RhTi3C [Cmcm, no. 63] | r2SCAN meta-GGA | imaginary part of the interband dielectric function at 3 eV: 17 | imaginary part of the interband dielectric function at 5 eV: 9.6
Al2PdRu [P4/mmm, no. 123] | r2SCAN meta-GGA | absorption cross section per unit volume of a small sphere in water from 400 to 700 nm: 20 μm²/μm³ | absorption cross section per unit volume of a small sphere in water from 700 to 1350 nm: 7.9 μm²/μm³
WSr2BaO6 [P2_1/c, no. 14] | r2SCAN meta-GGA | elastic constant C44: 41.8 GPa | elastic constant C55: 52.9 GPa | elastic constant C66: 39.0 GPa | elastic constant C15: -1.9 GPa | elastic constant C25: -10.2 GPa | elastic constant C35: 17.5 GPa
FeCo2Ni5 [Pbam] | r2SCAN meta-GGA | average volume per atom: 10.8 Å³/atom